Computed values

Formula  System  Functional  Remark  Result
gas-phase ion-pair formation e⁻ + InHEt → InH⁻ + C2H5⁺ + e⁻  -  ωB97M-V//ωB97X-D3(BJ)  not checked against measurements  thermochemical threshold at 0 K 8.66 eV
Ce-substituted Pca2₁ Hf0.5Zr0.5O2, 6.25% of cation sites  (001) film, equibiaxial strain -2%, one SQS realization, cell contents Hf15Zr15Ce2O64  r2SCAN+rVV10  -  mean q_B(Ce) 2.41 e; mean q_B(Hf) 2.73 e; mean q_B(Zr) 2.69 e; mean q_B(O) -1.34 e